monoclinic hafnia, Nb_Hf-F_i, charge +1, spin 1/2, about C1 symmetry, nucleus: Hf with 7 O at 2.05 to 2.26 Å, 3.01 Å from the atom with the most spin
functional: DD-PBE0 on HSE06 geometries
remark: the isotropic part lacks core polarization
¹⁷⁷Hf Fermi contact hyperfine interaction: -6.32 MHz
dipolar ¹⁷⁷Hf hyperfine coupling constant T (A∥ = a_iso + 2T): -0.27 MHz

amorphous gallium zinc oxide with an atomic Ga:Zn ratio of 2:1, O atom (bonded to 2 Ga and 1 Zn; 3.88 Å from the defect) at an O vacancy with one H 3.6 Å away (charge -1; as H on metal; the missing O was bonded to 2 Ga and 1 Zn; the metals nearest to the vacant site are Ga at 1.5 Å, Ga at 1.6 Å, Zn at 2.1 Å, Ga at 3.2 Å and Ga at 3.2 Å)
functional: r²SCAN
remark: not checked against measurements; a learned potential made the glass; metals trap two of the electrons; includes a lasting rearrangement of the glass; without the cell's charged background, about 0.2 eV higher per unit of positive charge; with the core hole its sign may differ
initial-state O 1s core-level binding energy shift relative to the O average in the defect-free film: 0.09 eV
O 1s binding energy shift without final-state effects, relative to the same atom in the absence of the defect: -0.17 eV

interstitial F at the metastable form of the coincidence interface of Si-terminated NiSi2(111) with N-terminated TiN(111), one solute atom per 0.88 nm², matched at 7:12 surface cells, rotated by 10.9°, TiN strained by -2.8% and -2.8%
functional: r²SCAN
remark: not checked against measurements; an idealized interface, with no sites tried inside the TiN; the clean interface may be only metastable; the fracture surfaces are metastable; the conductor would break within itself first
free-surface segregation energy from an interstitial site in bulk NiSi2 (negative if bound), solute on the NiSi2 fracture surface: -4.40 eV

gallium nitride, W_i defect, charge +1, spin 1/2, about Cs symmetry, nucleus: Ga with 4 N at 1.89 to 1.98 Å and 1 W at 2.71 Å, 2.71 Å from the atom with the most spin
functional: DD-PBE0 on HSE06 geometries
remark: the isotropic part lacks core polarization
isotropic hyperfine parameter a(⁶⁹Ga): -13.6 MHz
axial hyperfine coupling constant b of ⁶⁹Ga (with A∥ = a + 2b): 2.53 MHz